DFT results

formula & space group & case & method & remark & result \\
\hline
Ti3TaCoAl5 & P4mm & - & r2SCAN & - & lattice parameter along the a axis 2.810 Å; length of lattice vector c 19.21 Å; crystallographic density D$_x$ 5.674 g/cm³; mean NN distance 2.700 Å; smallest interatomic separation 2.442 Å \\
tetragonal ZrMg$_6$S$_8$ & #139 & - & r2SCAN & - & computed max. energy gap near E$_F$ 2.390 eV; computed ε(lowest unoccupied) − ε(highest occupied) 2.390 eV \\
tetragonal ordered Cs$_{1.5}$Rb$_{0.5}$Te & #115 & - & vdW-DF3-opt2 & - & computed max. energy gap near E$_F$ 1.547 eV; computed ε(lowest unoccupied) − ε(highest occupied) 1.547 eV \\
Rb3Mn2Br7 & I4/mmm & (100) surface, 7.9 Å film & HSE06 & not the ground state & conduction band minimum below the vacuum level 2.4 eV \\
tetragonal Ga$_4$RhSc$_5$(110) surface & #123 & 4.7 Å slab & r2SCAN & - & work function Φ 3.7 eV \\
tetragonal Ga$_4$CuPt(101) surface & #123 & 6.7 Å slab & SevenNet-l3i5 (machine-learned potential) & - & surface energy per unit area 0.6 J/m^2 \\
Hf5Se4 & I4/m & (110) surface, 7.3 Å film & PBEsol & - & work function Φ 3.5 eV \\
tetragonal Au$_6$NiPd & #139 & - & PBEsol & - & bulk modulus B$_0$ 183 GPa \\